DFT results

formula & symmetry & case & functional & ⁷³Ge NQCC (eQV_zz/h) [MHz] & integrated spin magnetization in the atom's Voronoi volume [electrons] \\
\hline
rutile germanium(IV) oxide & P42/mnm & Hg atom occupying a Ge lattice site (Hg(Ge)), charge 0, spin 1, about D2h symmetry, nucleus: Ge with 6 O at 1.84 to 1.91 Å, 3.49 Å from the atom with the most spin, mean of 4 alike & PBEsol on HSE06 geometries & 24.0 & 0.002 \\